Simulation summary

Compound; Case; Method; Remark; Mean energy over all O sites, relative to the most stable form found (charge +1) [eV]; Standard deviation of the energy over all O sites (charge +1) [eV]
interstitial hydrogen in amorphous tin zinc oxide (Sn:Zn = 1:2); 154-atom supercell, sample 3; r²SCAN; "a learned potential made the glass; not checked against measurements"; 0.72; 0.38